First-principles data

Q: What does r2SCAN, from the optical spectrum give for Ca₂CoGa₄Ge₂ (I4/mmm, #139)?
A: The free-carrier plasma energy is 3.17 eV.

Task: estimate the r2SCAN+rVV10 result for Na₂GeSeCl₂ (Pmn2₁, #31).
Answer: density 3.31 g/cc, energy above the convex hull of competing phases 36 meV atom⁻¹ and cohesive energy 3.42 eV/atom